First-principles data

With r²SCAN+rVV10, we obtain for orthorhombic ordered Ge0.75Si0.25Te in Pmn21 a zz component of the Si electric-field-gradient tensor in its principal axis system of -1.42 ×10²¹ V/m² and an EFG asymmetry parameter η at the Si site of 0.56.

With r²SCAN+U, we obtain for Fe5Sb(PO4)6 in P1 a zz component of the Sb electric-field-gradient tensor in its principal axis system of 1.14 ×10²¹ V/m², an EFG asymmetry parameter η at the Sb site of 0.82, a Sb NQCC (absolute value) of 15.0 MHz and a max. NQR freq. (Sb) of 4.08 MHz.